First-principles data

Calculations on substitutional Rh on the Ti site in amorphous Ti42Si8N50 (mean over sites) with RPBE on r2SCAN geometries (remark: not checked against measurements; a learned potential made the glass; some hops don't start from their lowest state; some hops differ from the host atom's; other atoms move most in some hops; sites were chosen for an easy hop of the host's atom) yield an activation energy of the vacancy hop relative to Ti's own (barrier difference less binding) of 0.11 eV.
Calculations on substitutional Na on the Ti site in amorphous Ti42Si8N50 (mean over sites) with RPBE on r2SCAN geometries (remark: not checked against measurements; a learned potential made the glass; other atoms move most in some hops; some hops don't start from their lowest state; only 2 sites gave a value; sites were chosen for an easy hop of the host's atom) yield an activation energy of the vacancy hop relative to Ti's own (barrier difference less binding) of -0.25 eV.